First-principles data

KRhF6 [R-3], under an applied pressure of 20 GPa; WC; DOS within ~0.2 eV of EF 0.625 states/eV per atom; degree of spin polarisation around EF -99.06 %; maximum site-projected spin moment 1.139 Bohr magnetons
TaW2B6 [R-3m], -1% uniaxial strain along [11-20]; r²SCAN+SOC; DOS within ~0.2 eV of EF 0.288 states/eV per atom; energy relative to the unstrained structure 1.380 meV per atom; uniaxial stress σ (positive in tension) -5.038 GPa
MoRh2Zn [Pmmm]; rev-vdW-DF2; DOS within ~0.2 eV of EF 0.710 states/eV per atom; average Fermi velocity 4.473 10⁵ m/s
Nb5Ni [Cmmm]; vdW-DF3-opt1; DOS within ~0.2 eV of EF 0.988 states/eV per atom
GaGe2SbSe5 [P3m1]; r²SCAN+rVV10; DOS within ~0.2 eV of EF 0.233 states/eV per atom
YPd2P2 [P4/mmm]; DFT (LDA); DOS within ~0.2 eV of EF 0.420 states/eV per atom
Au3Si [Pmmm]; DFT-HSE06; DOS within ~0.2 eV of EF 0.266 states/eV per atom; average Fermi velocity 10.41 10⁵ m/s
Sr2Ni2Ru2Si3Ge [C2], (001) plane strained biaxially by +0.75%; r²SCAN+rVV10; DOS within ~0.2 eV of EF 0.352 states/eV per atom; energy relative to the unstrained structure 1.195 meV per atom; average of the two in-plane principal stresses (tension taken as positive) 1.430 GPa
AuGaSe2 [R-3m]; DFT-PBEsol; DOS within ~0.2 eV of EF 0.075 states/eV per atom
La3As2O [Immm]; DFT (LDA); DOS within ~0.2 eV of EF 0.324 states/eV per atom
HfSnSe4 [C2/m]; rVV10; DOS within ~0.2 eV of EF 0.318 states/eV per atom
TaCu [P4/nmm]; MS-PBEl; DOS within ~0.2 eV of EF 0.886 states/eV per atom; average Fermi velocity 3.285 10⁵ m/s
Ta3Cu2 [I4/mmm], under an applied pressure of 4 GPa; DFT-PBEsol; DOS within ~0.2 eV of EF 0.557 states/eV per atom
BaCuAlSi2 [I-4m2], under uniaxial strain of -0.8% in the [001] direction; DFT (LDA); DOS within ~0.2 eV of EF 0.219 states/eV per atom; energy relative to the unstrained structure 0.267 meV per atom; uniaxial stress σ (positive in tension) -0.823 GPa
D019 Ni3Sn, uniaxial strain ∥ [1-100]: +2.4%, transverse dimensions constant; r²SCAN+SOC; DOS within ~0.2 eV of EF 0.603 states/eV per atom; energy relative to the unstrained structure 6.208 meV per atom; uniaxial stress σ (positive in tension) 6.395 GPa
GdTaSbO [P4/nmm]; PBEsol+SOC; DOS within ~0.2 eV of EF 0.536 states/eV per atom; maximum site-projected spin moment 6.716 Bohr magnetons; largest orbital moment magnitude on any atom 0.031 Bohr magnetons
Ta2Hf2Ru [I4/mmm]; DFT-PBEsol; DOS within ~0.2 eV of EF 1.109 states/eV per atom; Voigt–Reuss–Hill shear modulus 63.62 GPa; Hill-averaged Young's modulus 168.1 GPa; elastic stiffness constant C11 279.0 GPa; elastic stiffness constant C12 125.6 GPa; elastic stiffness constant C13 133.3 GPa
Mg2GeSn [I4/mmm]; DFT-r2SCAN; DOS within ~0.2 eV of EF 0.356 states/eV per atom; average Fermi velocity 12.10 10⁵ m/s; direction-averaged Drude plasma frequency 9.428 eV; ωp (basal plane) 10.24 eV; orientationally averaged ρλ figure of merit 8.015 10⁻¹⁶ Ω m²; ρλ figure of merit for basal-plane transport 7.082 10⁻¹⁶ Ω m²
Pd2AuCu3 [P4/mmm]; DFT (LDA); DOS within ~0.2 eV of EF 0.268 states/eV per atom
GeSi5C2 [Amm2]; DFT-HSE06; DOS within ~0.2 eV of EF 0.040 states/eV per atom
In2GaN2As [P3m1], +4.5% [1-100]/[11-20] shear strain; DFT-HSE06; DOS within ~0.2 eV of EF 0.050 states/eV per atom; energy relative to the unstrained structure 5.620 meV per atom; shearing stress (τ) 2.397 GPa
CaMgAgEu [F-43m]; SOGGA (remark: not the ground state); DOS within ~0.2 eV of EF 1.520 states/eV per atom; average Fermi velocity 2.454 10⁵ m/s; degree of spin polarisation around EF 45.61 %; maximum site-projected spin moment 6.576 Bohr magnetons
NbSTe [P3m1]; DFT (LDA); DOS within ~0.2 eV of EF 0.793 states/eV per atom
MoZn2Al [P4/mmm]; DFT-PBEsol; DOS within ~0.2 eV of EF 0.653 states/eV per atom; average Fermi velocity 3.355 10⁵ m/s
CuPd [P3m1], on the lattice of RhPd; DFT-r2SCAN; DOS within ~0.2 eV of EF 0.562 states/eV per atom; average Fermi velocity 5.707 10⁵ m/s; direction-averaged Drude plasma frequency 6.308 eV; ωp (basal plane) 6.739 eV; unscreened plasma frequency along c 5.344 eV; orientationally averaged ρλ figure of merit 8.290 10⁻¹⁶ Ω m²
SrCuBiF [P4/nmm]; DFT-HSE06; DOS within ~0.2 eV of EF 0.187 states/eV per atom
LiRh2In [Fm-3m]; DFT-PBEsol; DOS within ~0.2 eV of EF 0.852 states/eV per atom; average Fermi velocity 4.493 10⁵ m/s
WRu2Cu [Fm-3m]; HSEsol; DOS within ~0.2 eV of EF 0.763 states/eV per atom; average Fermi velocity 3.922 10⁵ m/s
ordered ReS1.5Te0.5 [Pm]; optB88-vdW; DOS within ~0.2 eV of EF 0.316 states/eV per atom
SrNiP [P-6m2], in the SrPtP lattice; rMS-RPBEl; DOS within ~0.2 eV of EF 0.729 states/eV per atom; average Fermi velocity 3.874 10⁵ m/s
CoPdCu2N [P4/mmm]; AM05 (remark: doubtful); DOS within ~0.2 eV of EF 0.701 states/eV per atom
ordered ZnGa0.5Al0.5 [C2/m], under an applied pressure of 8 GPa; DFT-PBEsol; DOS within ~0.2 eV of EF 0.286 states/eV per atom; average Fermi velocity 13.80 10⁵ m/s